DFT results

elementary step OSiO* + * → SiO* + O* on Ru(10-15); rev-vdW-DF2 (remark: this method missed its lab check); barrier height from the adsorbed reactant to the transition state: 1.12 eV
elementary step SiH₂N(CH₃)₂* + * → SiHN(CH₃)₂* + H* on Mo(321); RPBE//rev-vdW-DF2; barrier height from the adsorbed reactant to the transition state: 0.12 eV